Computed values

monoclinic Ba2CuO3 (space group C2/m); r²SCAN+U with independent particles and r²SCAN+U's gap, where absorption reaches 1 per μm (remark: by direct transitions alone, 0.03 eV above the indirect gap); threshold energy hν for an absorption coefficient of 1 per micron: 0.69 eV
orthorhombic LaMoO3 (space group Pnma), gap: HSE06, wavelength: 589, thickness: 500; r²SCAN+U with independent particles and HSE06's gap, where absorption reaches 1 per μm (remark: 0.30 eV above the gap); threshold energy hν for an absorption coefficient of 1 per micron: 3.06 eV
trigonal Nb2V4O9 (space group P-3c1); r²SCAN+U with independent particles and r²SCAN+U's gap, where absorption reaches 1 per μm; threshold energy hν for an absorption coefficient of 1 per micron: 0.86 eV
LiBO2 (space group C2/m), gap: HSE06, wavelength: 589, thickness: 500; r²SCAN with independent particles and HSE06's gap, where absorption reaches 1 per μm (remark: by direct transitions alone, 0.65 eV above the indirect gap); threshold energy hν for an absorption coefficient of 1 per micron: 7.52 eV
GaAl7Te12 (space group Pm); r²SCAN+rVV10 with independent particles and HSE06's gap, where absorption reaches 1 per μm (remark: by direct transitions alone, 0.32 eV above the indirect gap); threshold energy hν for an absorption coefficient of 1 per micron: 1.69 eV
orthorhombic Li3Sc4Ni4Zn3Sb7 (space group Imm2), gap: HSE06, wavelength: 193, thickness: 500; r²SCAN with independent particles and HSE06's gap, where absorption reaches 1 per μm (remark: by direct transitions alone, 0.56 eV above the indirect gap); threshold energy hν for an absorption coefficient of 1 per micron: 0.77 eV
Ti2O3 (space group Cc); r²SCAN+U with independent particles and r²SCAN+U's gap, where absorption reaches 1 per μm (remark: by direct transitions alone, 0.06 eV above the indirect gap); threshold energy hν for an absorption coefficient of 1 per micron: 1.13 eV
monoclinic Li2Mg4InGa3Al2Te10 (space group P2), gap: HSE06, wavelength: 589, thickness: 500; r²SCAN+rVV10 with independent particles and HSE06's gap, where absorption reaches 1 per μm (remark: 0.53 eV above the gap); threshold energy hν for an absorption coefficient of 1 per micron: 1.25 eV